According to HSE03, the (10-10) face of Zr8NO2 (P-3m1) (t_film = 17.5 Å) has a work function of 3.1 eV. According to HSE06, Ti2ZnAl (P4/mmm) has a density of states within about 0.4 eV of the Fermi level of 0.689 states/eV per atom. At the LC-ωPBE level, AuAgS4 (P2/c) shows a computed band gap of 5.6 eV. According to MACE-MPA-0 (machine-learned potential), substitutional Al on the Si site (AlSi) in La2RhSi3 (P6/mmm) (1 out of 12) has a substitution energy of 0.7 eV. At the HSE06 level, Sn3TeO4Br2 (Amm2) shows a hole mass (harmonic mean over directions) of 0.691 m_e. According to SG4, TlCdInBr6 (P312) has a mean electronic relative permittivity of 3.887 and a long-wavelength refractive index (mean over directions) of 1.972. At the LDA level, neutral interstitial K (K_i) in NaCl-type potassium hydride (H-rich environment, 32 atoms per supercell) (remark: doubtful: it includes the strain energy of another functional's geometry) shows a formation energy of 2.6 eV. At the PBEsol level, Fe substituting for Ni in Sr2NiWO6 (I4/m) (1 in 4) shows a computed gap between filled and empty levels of 0.207 eV. At the vdW-DF3-opt1 level, the (101) face of YHf2Rh3 (P4/mmm) (t_film = 9.2 Å) shows a work function of 3.9 eV. According to r2SCAN, substitutional C on the N site (CN) (next to 1 In, 3 Sc and 2 Y) in YSc4InN6 (Pm) (1 out of 12) (remark: doubtful: the moment doesn't fit the electron count, so bands are partly filled on this k-mesh) has a net spin moment of the cell of 0.650 μB and a largest spin moment on one atom of 0.273 μB. At the r2SCAN level, La4PtSeS2 (Imma) shows a formation energy of -2.1 eV/atom. According to HSE06, 2H-SnS2 (P-3m1) has a computed widest gap near the Fermi level of 2.317 eV and a computed gap between filled and empty levels of 2.317 eV. In the lab, it shows a band gap of 2.1 eV (n-type). According to PBEsol, substitutional B on the Si site (BSi) (site 1 of 6) in PtSi3P2 (P1) (B doping level: 8.33%) has a computed widest gap near the Fermi level of 0.374 eV and a computed gap between filled and empty levels of 0.000 eV. At the TM level, L21 MnCu2Al shows a density of states within about 0.2 eV of the Fermi level of 0.324 states/eV per atom, a mean Fermi velocity of 7.704 10⁵ m/s, a spin polarisation near the Fermi level of 0.23 % and a largest spin moment on one atom of 3.454 μB. As measured, it has an ordered moment of 4 μB (Heusler, for Mn). According to PET-OMAD-S (machine-learned potential), TaNbIn (I4mm) has a lowest optical phonon at the zone centre (negative if imaginary) of 138.7 cm⁻¹. At the HSE06 level, the neutral Li interstitial (Li_i) in K2PdO2 (Cmc2_1) (30-atom supercell, referenced to the pure elements) (remark: doubtful: it includes the strain energy of another functional's geometry) shows a formation energy of 1.2 eV. At the PBEsol level, the (11-20) face of ordered Hg0.6Zn0.4Te (R3m) (t_film = 9.0 Å) shows a surface energy of 0.2 J/m2. According to HSE06, substitutional Mo on the Se site (MoSe) (site 2 of 2) in γ-gallium selenide (1 out of 14) (remark: doubtful: it includes the strain energy of another functional's geometry) has a substitution energy of 5.5 eV. According to PBEsol, substitutional Cd on the In site (CdIn) in InNiF6 (R-3) (1 out of 4) has a density of states within about 0.4 eV of the Fermi level of 0.237 states/eV per atom, a spin polarisation near the Fermi level of 88.27 %, a net spin moment of the cell of 3 μB and a largest spin moment on one atom of 0.760 μB. According to HSE06, a neutral missing Rh atom (VRh) in Rh3Co (P6_3/mmc) (Co-rich environment, 24 atoms per supercell) (remark: doubtful: it includes the strain energy of another functional's geometry) has a formation energy of 0.6 eV. According to r2SCAN, a neutral missing Al atom (VAl) in Hf6RuAl2 (P-62m) (27-atom supercell) has a density of states within about 0.4 eV of the Fermi level of 0.945 states/eV per atom. According to r²SCAN+rVV10, substitutional P on the S site (PS) (site 3 of 3) in MgCd3S3Se (Pm) (1 out of 12) has a substitution energy of 3.0 eV. According to SevenNet-l3i5 (machine-learned potential), Pd4Cu3Sn2 (C2/m) has a shear modulus (Hill average) of 28.41 GPa, a Young's modulus (Hill average) of 79.45 GPa, a Poisson's ratio (Hill average) of 0.399, a longitudinal speed of sound in a polycrystal of 4.059 km/s, a transverse speed of sound in a polycrystal of 1.667 km/s and an elastic Debye temperature of 225.7 K. According to r2SCAN, ZrTiMo2Ge2 (Pmn2_1) has a density of 7.907 g/cm³, a mean distance to the nearest neighbour of 2.609 Å, a lattice constant a of 3.487 Å, a lattice constant b of 6.927 Å, a lattice constant c of 8.282 Å and a mean distance from Zr to its 15 nearest neighbours of 3.100 Å. According to r²SCAN+D3(BJ), InAlS2Se (Cmc2_1) has a formation energy of -1.0 eV/atom. According to PBEsol, the (001) face of Zr5S2 (C2/c) (t_film = 6.4 Å) has a surface energy of 1.7 J/m2. According to HSEsol, the (100) face of MnCo3 (I4/mmm) (t_film = 6.9 Å) has a computed band gap of 0.0 eV. According to optB88-vdW, tetragonal SrCuO2 has a density of states within about 0.4 eV of the Fermi level of 0.196 states/eV per atom. According to r2SCAN, the (11-20) face of CaSb (R3m) (t_film = 4.8 Å) has an ionization potential of 3.9 eV. At the SCAN+rVV10 level, the (0001) surface of Rh3Al4 (R-3m) (20.2 Å film) (remark: doubtful: it includes the strain energy of another functional's geometry) shows a surface energy of 1.8 J/m2. According to rev-vdW-DF2, substitutional Nb on the Ta site (NbTa) in HfZrTaSe6 (P3m1) (1 out of 4) (remark: doubtful: it includes the strain energy of another functional's geometry) has a substitution energy of -0.1 eV. At the HSE06 level, substitutional Re on the Ag site (ReAg) in chalcopyrite AGSe (I-42d) (Re doping level: 12.5%) shows a computed gap between filled and empty levels of 0.000 eV.